{"compound": "Cr on GaAs(001)", "method": "r2SCAN", "energy per unit interface area [J/m²]": 1.63}
{"compound": "PtGa2 on AlAs(001)", "method": "r2SCAN", "energy per unit interface area [J/m²]": 0.991}